DFT results

dissociative ionization of gas-phase MnCl(CO) by electron impact to give Mn(CO)⁺ + Cl + 2e⁻ was studied in PBE0-D3(BJ)//ωB97X-D3(BJ) (remark: not checked against measurements), where its thermochemical threshold at 0 K equals 11.08 eV.